Simulation summary

With r2SCAN meta-GGA, we obtain for AlZnV4C2 [P-6m2] (+2% uniaxial strain along [1-100]) a mean density of states in a window of roughly ±0.2 eV centred on EF of 0.585 states/eV per atom, a strain energy of 4.282 meV atom⁻¹ and a uniaxial stress σ (positive in tension) of 5.884 GPa.
With TPSS, we obtain for AlCo3Rh3Ta [Amm2] (+0.75% shear strain between [001] and [010]) a mean density of states in a window of roughly ±0.2 eV centred on EF of 0.872 states/eV per atom.
With DFT (PBEsol), we obtain for Ti3ZrHf2Ge2Si [Amm2] (on the lattice of ZrNb2Ti3Ge2Si) a mean density of states in a window of roughly ±0.2 eV centred on EF of 0.543 states/eV per atom.
With r2SCAN meta-GGA, we obtain for ZnSiN2 [R-3m] (on the lattice of ZnCN2) a mean density of states in a window of roughly ±0.2 eV centred on EF of 0.116 states/eV per atom.